{"compound": "ZrAg20Au15", "space_group": "Pmm2", "method": "DFT-r2SCAN", "shear modulus [GPa]": 27, "Young's modulus [GPa]": 76}
{"compound": "BeZnSn2As4", "space_group": "I-4", "method": "HSEsol", "volume [Å³ per atom]": 23.1}
{"compound": "Ca₂Cu₂Sn₃", "space_group": "Cmcm, no. 63", "method": "DFT-r2SCAN", "bulk modulus [GPa]": 59}
{"compound": "Sc₂CoIr₅B₂", "space_group": "P4/mbm, no. 127", "method": "DFT-r2SCAN", "calculated band gap [eV]": 0.00}
{"compound": "HfTi₂N", "space_group": "Cmmm, no. 65", "method": "DFT-r2SCAN", "bulk modulus [GPa]": 157}
{"compound": "ZrCoGa₂", "space_group": "I4mm, no. 107", "method": "DFT-r2SCAN", "formation energy [eV per atom]": -0.51}
{"compound": "HfCuGe", "space_group": "I4/mmm", "method": "DFT-r2SCAN", "elongation of the equilibrium shape": 1.06, "flatness of the equilibrium shape": 1, "mean surface energy of the equilibrium shape [J/m²]": 1.591, "formation energy of a 5 nm particle [eV per atom]": -0.334, "sphericity of the equilibrium shape": 0.88}
{"compound": "CuZr3(P2O7)4", "space_group": "P1", "method": "DFT-r2SCAN", "remark": "the magnetic order is undecided", "net magnetic moment [μB per atom]": 0.07}